DFT results

formula & symmetry & case & theory & remark & E_f [eV/atom] \\
\hline
ordered Hf0.5Zr0.5PI0.25Cl0.75 & - & isolated sheet & r2SCAN & doubtful: it includes the strain energy of another functional's geometry & -1.3 \\
trigonal BaZnO2 & P3121, #152 & - & MACE-MPA-0 (machine-learned potential) & - & -2.1 \\
PdAl2O4 & Fd-3m & - & revPBE & doubtful: it includes the strain energy of another functional's geometry & -1.8 \\
orthorhombic TiNbO4 & Cmmm, #65 & - & WC & doubtful: it includes the strain energy of another functional's geometry & -2.9 \\